Simulation summary

Within LDA, C14H8N2Se3 (Pca2_1) (at 2 GPa) is found to have a reciprocal of the direction-averaged inverse hole effective mass of 3.308 m_0.
Within HSE03, LiRuSe3 (R-3) is found to have a computed bandgap energy of 0.0 eV.
Within r2SCAN, Pb3Be3S2Se4 (Cm) (+1.5% uniaxial strain along [010], other dimensions held) is found to have an average nearest-neighbor distance of 2.341 Å, a d_min(Pb–first shell) of 2.695 Å and a maximum first-shell Pb–neighbour separation r_max of 3.121 Å.
LiFeCrF6 (C2/c) was studied in r2SCAN, where its computed k-mesh bandgap (can be wider than the actual bandgap, values under 0.1 eV given as 0) equals 0.58 eV.